According to r2SCAN with HSE06 band edges, a N dopant on an O site (N_O) in Zn2MoO7Te (space group P21) (lattice site 2a (0.5 0.11 0.73), growth environment most favourable for its incorporation) has a formation energy with Fermi level in mid gap of 3.37 eV.
At the r2SCAN with HSE06 band edges level, a H interstitial defect (H_i) in beta-TaON (space group P21/c) shows a transition level above valence band (+1/-1) of 2.80 eV and a transition level below conduction band (+1/-1) of 0.32 eV.